DFT results

formula, space group, case, functional, remark, result
YAgGe, P-62m, -1% uniaxial strain along [11-20], GGA-PBEsol, -, computed energy gap 0.00 eV
InCl, -, "sheet, on the lattice of InBr", DFT-LDA, -, conduction band minimum below the vacuum level 2.82 eV
VSn₂S₃Se₃, P3m1, -3.6% uniaxial strain parallel to [1-100], PBE+D3(BJ), -, mean density of states in a window of roughly ±0.2 eV centred on E_F 0.211 states/eV per atom; spin polarization near the Fermi level 69.88 %; maximum spin magnetic moment on a single atom 1.219 μB; E_strained − E_unstrained 9.419 meV/atom; uniaxial stress σ (positive in tension) -3.802 GPa
PbSiP₂, R3m, at 3 gigapascals, rev-vdW-DF2, -, relative volume variation -8.595 %
Cu3Au-type PdCu₃, -, "(111) plane strained biaxially by +2%, remaining dimensions unchanged", GGA-PBEsol, without LO-TO splitting, maximum zone-center phonon frequency (no LO-TO splitting) 233 1/cm
WReO₆, P4/mmm, (001) plane strained biaxially by +1.5%, GGA-PBE, -, lattice parameter a 5.454 Å; length of lattice vector c 3.790 Å; mass per unit volume 6.863 g/cm^3; average nearest-neighbor distance 1.901 Å; minimum first-shell distance around W 1.895 Å; distance from tungsten to the furthest atom in its first coordination sphere 1.951 Å
lutetium hafnate pyrochlore, -, -, MACE-MPA-0 (machine-learned potential), -, E_form -3.73 eV per atom
yttrium monoaluminate, R-3c, -, HSE, -, computed energy gap 6.75 eV